First-principles data

Q: What does HSE06 on r2SCAN geometries give for a Ga atom (with a share of the trapped electrons; neighbours O at 1.85, 1.89 and 1.91 Å; nearest metal Ga at 2.57 Å; 1.72 Å from the defect) at an O vacancy (charge 0; the missing O was bonded to 1 In and 2 Ga; nearest metals Ga at 1.5 Å, Ga at 1.7 Å, In at 2.4 Å, In at 3.2 Å and Ga at 3.6 Å) in non-crystalline InGaZnO4 formed by cooling at 3 kelvin per picosecond (remark: such values missed their lab check; a learned potential made the glass)?
A: The quadrupole coupling C_Q of ⁷¹Ga is 15.9 MHz and the field-gradient asymmetry η is 0.35.